{"formula": "isolated HfO2(011) slab of 5 cation layers cleaved from the bulk polar orthorhombic Pmn21 phase", "case": "indexed on a 3.4 × 5.1 × 3.8 Å cell, bare, faces named by its polarization as cut", "xc": "r2SCAN+rVV10", "remark": "not checked against measurements; the film left that phase as it relaxed, and what it became depends on the search", "surface excess stress per side of the slab, parallel to the 6.81 Å cell axis (negative if compressive) [N/m]": 6.73, "surface excess stress per side of the slab, at right angles to the 6.81 Å cell axis (negative if compressive) [N/m]": -1.87, "unsigned excess shear stress τ per film face along the cell's 6.81 Å side [N/m]": 2.00}